Computed values

formula; space group; system; method; result
Ag4Cu3(001) slab; C2/m, No. 12; 7.5 Å thin film; EAM (force field); surface energy 1.00 J m⁻²
rhombohedral CrCl3; -; free-standing 2D crystal, 2L; r²SCAN; E_vac − E_CBM 4.93 eV